First-principles data

Q: What does HSE06 band edges on the r2SCAN+rVV10 line-up give for a polar Pca2_1 Hf₀.₅Zr₀.₅O₂(111) slab between the (0001) faces of two cobalt electrodes shorted together (hcp cobalt strained onto a cation-ordered film of 6 cation planes, sharp-interface monodomain model, polarization relative to the cubic CaF₂-type structure) (remark: this method missed its lab check)?
A: The electron barrier height for polarization directed away from the interface is 1.97 eV, the electron Schottky barrier height with polarization pointing toward the interface is 1.96 eV, the hole Schottky barrier height with polarization pointing away from the interface is 3.78 eV and the p-type Schottky barrier with polarisation pointing towards the interface is 3.79 eV.

Q: What does a collision-limit estimate on PBE0-D3(BJ) give for the gas-phase reaction VCl3(OEt) → VCl3 + OEt (remark: not checked against measurements)?
A: The log10 of the upper-bound first-order rate constant (s⁻¹) in the high-pressure limit at 200 °C is -13.8, the log10 of the upper-bound first-order rate constant (s⁻¹) in the high-pressure limit at 300 °C is -7.9 and the log10 of the upper-bound first-order rate constant (s⁻¹) in the high-pressure limit at 400 °C is -3.8.